DFT results

* monoclinic Al₈NbTi₃ (Cm): DFT (PBEsol) density of states within about 0.4 eV of the Fermi level 0.449 states/eV per atom
* trigonal HgCa₂O₃ (P3̄m1): HSE06 hybrid DFT formation energy -2.1 eV per atom
* orthorhombic Cs₂SeS₂ (Cmc2₁), uniaxial strain ∥ [001]: -2%: HSE06 hybrid DFT lattice constant a 7.910 Å, lattice constant b 11.23 Å, lattice constant c 8.167 Å, density 3.745 g/cm³, mean distance to the nearest neighbour 2.745 Å, shortest distance from S to its first shell of neighbours 2.214 Å
* trigonal Al₄SnFe₇ (P3̄m1), cell parameters taken from Fe₇GaAl₄: DFT (PBEsol) net magnetic moment 0.9 μB per atom
* PbZrP2O8 (C2/m), on the lattice of BaZrP2O8: HSE06 hybrid DFT (remark: doubtful) mean electron effective mass 1.17 electron masses
* NaCu3ZrSe2S2 (Cmm2): vdW-DF-cx formation energy -0.7 eV per atom
* tetragonal Fe₂SrSe₄ (I4/m), (001) plane strained biaxially by +1.6%: PBEsol+DMFT largest lasting moment of a d shell in the paramagnet 1.104 μB, largest instantaneous moment of a d shell 2.094 μB, mass enhancement of the quasiparticles 2.352
* cubic TaKO₃ (Pm3̄m), (110) plane strained biaxially by +1%: LMBJ mean electron effective mass 0.55 electron masses [lab value: TaKO3 (Pm-3m): electron mass 0.5 m_e (density-of-states, degenerate n-type, Schottky barrier tunnelling)]